[HSE06] AgCuAl2Te4 (I-4) (remark: doubtful: it includes the strain energy of another functional's geometry): formation energy per atom = -0.49 eV per atom
[PBEsol+D3(BJ)] MgHg3S2Se2 (Fmm2) (remark: doubtful: it includes the strain energy of another functional's geometry): formation energy per atom = -0.48 eV per atom
[r2SCAN] ScHfPd4Si2 (Amm2): formation energy per atom = -0.90 eV per atom
[BEEF-vdW] LiP2VS6 (P2/c, #13) (remark: not the ground state; doubtful: it includes the strain energy of another functional's geometry): formation energy per atom = -0.66 eV per atom
[r2SCAN] Ru3As (Pm-3n, #223): formation energy per atom = 0.57 eV per atom
[HSE06] Rb2PdF3I (Amm2): formation energy per atom = -2.02 eV per atom
[PET-OMAD-S (machine-learned potential)] Cu2ZnGeSe4 (Pmn21): formation energy per atom = -0.34 eV per atom
[MACE-MPA-0 (machine-learned potential)] GdCdAsO (P4/nmm, #129): formation energy per atom = -1.77 eV per atom
[PBEsol] La2Te3 (dilanthanum tritelluride) (Fddd, #70): formation energy per atom = -1.48 eV per atom [experimental value: La2Te3 (I-43d): formation enthalpy -187.5 kcal/mol, or -1.626 eV/atom (298 K)]
[MACE-MPA-0 (machine-learned potential)] Sr2AuHg3 (Imm2, #44): formation energy per atom = -0.55 eV per atom
[r2SCAN] BiZnSbO (P4/nmm, #129): formation energy per atom = -0.50 eV per atom
[r2SCAN] Hf5ZrO2 (C2): formation energy per atom = -1.52 eV per atom
[LDA] CrS2 (P-3m1) (remark: doubtful: it includes the strain energy of another functional's geometry): formation energy per atom = -0.64 eV per atom
[SevenNet-0 (machine-learned potential)] TiIr2Ni (I-4m2): formation energy per atom = -0.58 eV per atom
[PET-OMat-S (machine-learned potential)] TbMn4Au (F-43m, #216) (remark: not the ground state): formation energy per atom = 0.06 eV per atom
[vdW-DF2] CdHg2Zn2S5 (R3m, #160): formation energy per atom = -0.52 eV per atom
[AM05] Co3Ni (P6_3/mmc, #194): formation energy per atom = -0.02 eV per atom
[PET-OMat-S (machine-learned potential)] Co5CuAl4 (P4/mmm, #123): formation energy per atom = -0.42 eV per atom
[r2SCAN-L] Ga5AlSb3As3 (P3m1, #156) (remark: doubtful: it includes the strain energy of another functional's geometry): formation energy per atom = -0.29 eV per atom
[PBEsol] Sr2HFBr2 (P-4m2, #115): formation energy per atom = -2.34 eV per atom
[rVV10] ordered Ta0.5Nb0.5O2 (R3m, #160): formation energy per atom = -2.41 eV per atom
[r2SCAN] Ca4NiSe5 (R-3m, #166): formation energy per atom = -1.85 eV per atom
[N12] CaLaCu2Si4 (Amm2, #38): formation energy per atom = -0.57 eV per atom
[mBEEF] Au3Ni4 (C2/m, #12) (remark: doubtful: it includes the strain energy of another functional's geometry): formation energy per atom = 0.04 eV per atom
[r2SCAN] Fe9Al2Ge (P-3m1, #164): formation energy per atom = -0.14 eV per atom
[MS1] FeGa4 (P4/mmm, #123) (remark: doubtful): formation energy per atom = -0.04 eV per atom
[HSE06] Y2IrZn (P4/mmm, #123): formation energy per atom = -0.68 eV per atom
[r2SCAN] ZrPt3Ge2Si2 (Pm, #6): formation energy per atom = -0.47 eV per atom
[revTPSS] BaCuSeO6 (P312, #149) (remark: doubtful: it includes the strain energy of another functional's geometry): formation energy per atom = -1.05 eV per atom
[MACE-MPA-0 (machine-learned potential)] Cd2GeS4 (I-42m): formation energy per atom = -0.51 eV per atom
[r2SCAN] Sc5Sn4 (C2/m): formation energy per atom = -0.65 eV per atom
[PET-OMAD-S (machine-learned potential)] TiPt3Li2 (Cmmm): formation energy per atom = -0.75 eV per atom